{"compound": "hydroxylated (1̄11) surface of monoclinic ZrO₂ with 4.5 bridging OH groups per nm²", "system": "surface Zr atom (bonded to 6 O, and to O of the adsorbate; 1.2 Å below the adsorbate-free surface's top heavy atom) beside intact adsorbed SiMe3(OMe), coverage 0.75 per nm²", "method": "PBEsol ΔSCF on r2SCAN+rVV10 geometries", "remark": "its lab check passed, but had no case like this; its calibration, in a metal, may not carry over; a bond of the surface opens; less sure for a transition metal in a compound", "Zr 3d5/2 BE (vs. E_vac of the adsorbate-free surface, one-point calibration to experiment) [eV]": 186.11}